r2SCAN with HSE06 band edges predicts that a N_O center in Rh2O3(II)-type alumina (site 8d at 0.15 0.39 0.4) has a unpaired electrons (charge +3) of 0.00, a unpaired electrons (charge +2) of 1, a unpaired electrons (charge +1) of 0.00, a unpaired electrons (charge 0) of 1 and a unpaired electrons (charge -1) of 0.00.

r2SCAN with HSE06 band edges predicts that a Li_Be center in hexagonal La3BeAlS7 (No. 173) has a unpaired electrons (charge +1) of 0.00, a unpaired electrons (charge 0) of 1 and a unpaired electrons (charge -1) of 0.00.

r2SCAN with HSE06 band edges predicts that Sn vacancy in SrCaSn (Pnma) (remark: further charges may be stable) has a unpaired electrons (charge +2) of 0.00 and a unpaired electrons (charge +1) of 1.

r2SCAN with HSE06 band edges gives an Al_i center in monoclinic ordered Ga0.25Al0.75N (No. 6) a unpaired electrons (charge +3) of 0.00, a unpaired electrons (charge +1) of 0.00, a unpaired electrons (charge 0) of 1 and a unpaired electrons (charge -1) of 0.00.

r2SCAN with HSE06 band edges predicts that a La_Ba center in pabstite (BaSnSi3O9) (remark: further charges may be stable) has a unpaired electrons (charge +1) of 0.00 and a unpaired electrons (charge 0) of 1.

r2SCAN with HSE06 band edges gives an O_i center in monoclinic Sr4Bi2O9 (No. 14) (remark: further charges may be stable) a unpaired electrons (charge +1) of 1, a unpaired electrons (charge 0) of 0.00 and a unpaired electrons (charge -2) of 0.00.

r2SCAN+rVV10 with HSE06 band edges gives Se on Cl's site in C7H6Cl2N4 (P21/c) (site 4e at 0.39 0.1 0.78) a unpaired electrons (charge +1) of 0.00, a unpaired electrons (charge 0) of 1 and a unpaired electrons (charge -1) of 0.00.

r2SCAN with HSE06 band edges gives a V_Si center in tetragonal Ca2GeSiN4 (No. 82) a unpaired electrons (charge -3) of 1 and a unpaired electrons (charge -4) of 0.00.

r2SCAN with HSE06 band edges gives a Ca_Ge center in triclinic Ca5Ge3O11 (No. 2) (site 2i at 0.45 0.43 0.27) (remark: further charges may be stable) a unpaired electrons (charge +3) of 1, a unpaired electrons (charge +2) of 0.00, a unpaired electrons (charge +1) of 1, a unpaired electrons (charge -1) of 1 and a unpaired electrons (charge -2) of 0.00.

r2SCAN+rVV10 with HSE06 band edges gives an O_i center in orthorhombic V2O5 (vanadium pentoxide) (No. 62) a unpaired electrons (charge +4) of 0.00, a unpaired electrons (charge +2) of 2, a unpaired electrons (charge 0) of 0.00 and a unpaired electrons (charge -2) of 0.00.

r2SCAN with HSE06 band edges gives an O_i center in orthorhombic Sr2SnO4 (strontium orthostannate) (No. 64) (remark: further charges may be stable) a unpaired electrons (charge +1) of 1, a unpaired electrons (charge 0) of 0.00 and a unpaired electrons (charge -2) of 0.00.

r2SCAN with HSE06 band edges predicts that a F_O center in β-silver metavanadate (No. 8) (site 2a at 0.29 0 0.62) (remark: further charges may be stable) has a unpaired electrons (charge +1) of 0.00 and a unpaired electrons (charge 0) of 1.

r2SCAN+rVV10 with HSE06 band edges gives a Mg_In center in rhombohedral Zn3In2Se6 (No. 146) (site 3a at 0 0 0.16) (remark: further charges may be stable) a unpaired electrons (charge 0) of 1 and a unpaired electrons (charge -1) of 0.00.

r2SCAN+rVV10 with HSE06 band edges predicts that a N_S center in hexagonal WS2 (tungsten disulfide) (No. 187) (site 2h at 1/3 2/3 0.08) (remark: further charges may be stable) has a unpaired electrons (charge 0) of 1 and a unpaired electrons (charge -1) of 0.00.

r2SCAN with HSE06 band edges gives a V_O center in cubic Sr2AlNbO6 (strontium aluminum niobate) (No. 225) a unpaired electrons (charge +2) of 0.00, a unpaired electrons (charge +1) of 1, a unpaired electrons (charge 0) of 0.00 and a unpaired electrons (charge -1) of 1.

r2SCAN with HSE06 band edges gives a Ti_Ta center in argyrodite-type Ag7TaS6 (No. 7) a unpaired electrons (charge 0) of 1 and a unpaired electrons (charge -1) of 0.00.